Formula & Space group & System & Theory & Remark & Result \\
\hline
Ga-Zn-O in the amorphous phase (Ga:Zn at. ratio 5:1) & - & O atom (neighbours Ga at 1.82 Å (which has 4 O), Zn at 1.91 Å (4 O), Ga at 1.92 Å (5 O)), quenched sample no. 4, free of defects & HSE06 ΔSCF on r2SCAN geometries & not checked against measurements; a learned potential made the glass & core-level O 1s binding-energy shift (relative to its element's mean in the defect-free film) -0.44 eV \\
the reaction CHOH* → HCO* + H* on N-terminated ε-TaN(10-11) & - & - & optB88-vdW//rev-vdW-DF2 & the same calculation in rev-vdW-DF2 missed its lab check & activation barrier from the adsorbed reactant 0.53 eV \\
the reaction Al(N(CH3)2)2(dmap)* → Al(N(CH3)2)(dmap)* + N(CH3)2* on Al-terminated NiAl(100) & - & dmap: 1-dimethylamino-2-propoxide & optB88-vdW//rev-vdW-DF2 & this method puts whole depositions too far uphill & reaction energy (each species adsorbed separately) -0.40 eV \\
the aqueous oxidation of the Al-N bond of AlCl2(H2O)-NH2 (a cluster model of AlN) by H2O2 & - & 3 further explicit waters, etchant at 1 mol/L, multistep oxidation & ωB97M-V/SMD//B3LYP-D4 & this method missed its lab check; the change with temperature is unreliable; B3LYP-D4 and ωB97M-V disagree, so the saddle may be misplaced; probably too high, as this functional overestimates saddles with a long O-O bond; the metal has fewer neighbors than in many solids, so may react far more easily than its film; the metal may hold too few waters; ωB97M-V's barriers on metals are below measured ones & Gibbs energy barrier at 80 °C (largest rise from the reactants or any minimum reached first) 170.1 kJ/mol; log10 of the Eyring rate per bond in s⁻¹ (80 °C, 1 mol/L of etchant) -12.3 \\
In-Zn-O in the amorphous phase (In:Zn at. ratio 2:1) & - & O atom (neighbours In at 2.15 Å (which has 6 O), In at 2.16 Å (5 O), In at 2.22 Å (6 O), Zn at 2.39 Å (5 O)), quenched, defect-free, sample ID 5, 1 eV broadening applied, energy calibrant: measured ZnO peak & r2SCAN with half a core hole & not checked against measurements; a learned potential made the glass & peak cross-section of the O K-edge absorption (1st of 3 peaks) 1.15 Mb; peak cross-section of the O K-edge absorption (2nd of 3 peaks) 0.85 Mb; peak cross-section of the O K-edge absorption (3rd of 3 peaks) 0.52 Mb \\
Ag & Fm-3m & Zn on Ag's site at the coherent twin boundary on (111) & r2SCAN (VASP) & - & Bader charge of Zn (on the site nearest the fault plane) 0.3 e; shortest Zn-Ag distance (on the site nearest the fault plane) 2.876 Å; displacement of Zn off its site (on the site nearest the fault plane) 0.00 Å; Bader charge of Zn (far from the fault) 0.3 e; shortest Zn-Ag distance (far from the fault) 2.874 Å; displacement of Zn off its site (far from the fault) 0.00 Å \\
diamond cubic silicon & - & chlorine–arsenic defect pair (Cl$_{\mathrm{i}}$–As$_{\mathrm{Si}}$), total magnetic moment 0 μB for q = +2 and 1 μB for q = +1 & r2SCAN + one-dimensional multiphonon theory with HSE06 coupling & one charge is never the lowest (negative U); the pair isn't bound at some charges; from an extrapolated curve; such values missed their lab check badly, and real capture can be far faster & direct multiphonon capture cross-section at 300 K (hole capture at charge +1) 1.4e-17 cm² \\
α-cristobalite SiO$_2$(101) surface with 4.9 single silanol groups per nm² & - & band of the O-H stretch of weakly hydrogen-bonded OH bonded to Si (one mode per cell) at the reacting site before the step O-Ru(C5H5)* + H2O → O-Ru(OH)* + CpH (earlier: RuCp2 binds at O-H and loses Cp as CpH), cell covering 1.6 square nanometres & DFT (PBEsol) & such values missed their lab check in r2SCAN+rVV10 & harmonic wavenumber 3491 cm-1 \\
reaction Ti(CH3)2Cp2* → Ti(cyclo[CCHCHCHCH])(CH3)2(Cp)* + H* on Si-terminated C54-TiSi2(111) precovered with 2.8 (Cp) per nm² & - & 1.82 nm² of surface per periodic cell & rev-vdW-DF2 & this method missed its lab check on clean surfaces' barriers; the surface itself rearranges & activation barrier from the adsorbed reactant 1.51 eV; energy of the transition state relative to the gas-phase reactant 0.76 eV; energy of the transition state less that on the clean surface, both relative to the gas 0.46 eV \\
rock-salt magnesium oxide & - & nitrogen–nitrogen defect pair (N$_{\mathrm{O}}$–N$_{\mathrm{O}}$), charge -1, spin 1/2, about D2h symmetry, nucleus: Mg with 2 N at 2.09 to 2.10 Å and 4 O at 2.11 to 2.16 Å, 2.09 Å from the atom with the most spin, mean of 2 alike & hybrid DFT (HSE06) & - & quadrupole coupling eQVzz/h of ²⁵Mg 7.23 MHz; field-gradient asymmetry η 0.43; net spin on the atom (in its Voronoi cell) -0.001 electrons; net s spin on the atom (in its PAW sphere) -0.004 electrons; net p spin on the atom (in its PAW sphere) 0.001 electrons; net d spin on the atom (in its PAW sphere) 0.003 electrons \\
monoclinic hafnia & - & hydrogen–vacancy defect pair (H$_{\mathrm{i}}$–V$_{\mathrm{O}}$), O site, CN = 3 (Hf), d$_{avg}$ = 2.08 Å, M = 1 μB (q = 0), 0 μB (q = -1), metastable at q = -1 & hybrid DFT (HSE06) & one charge is never the lowest (negative U); one vibration describes it poorly; such barriers missed their lab check, and real ones can be far lower & classical capture barrier from the configuration-coordinate curves (electron capture at charge 0) 0.14 eV; Marcus capture barrier (electron capture at charge 0) 0.12 eV \\
rhombohedral LAO & - & hydrogen–hafnium defect pair (H$_{\mathrm{i}}$–Hf$_{\mathrm{Al}}$), global-minimum configuration found for each charge state & DD-r2SCAN & rough, as the host's stress is far from linear; not checked against measurements & lowest principal value of the elastic dipole (positive if it expands the crystal) (charge 0) 16.2 eV; middle principal value of the elastic dipole (positive if it expands the crystal) (charge 0) 25.2 eV; highest principal value of the elastic dipole (positive if it expands the crystal) (charge 0) 38.6 eV \\